Computed values

DD-RSH-CAM predicts that BiO6SbSr2 in R-3 has a computed band gap of 4.16 eV. SG4 gives BaLaZn4 in P6/mmm a formation energy of -0.24 eV per atom. DFT (r2SCAN) predicts that CdSiN2 in I-42d (at 15 GPa) has a computed band gap of 2.58 eV. PET-OMat-S (machine-learned potential) gives AuPdTi2 in Fm-3m a volume of 16.7 Å³ per atom.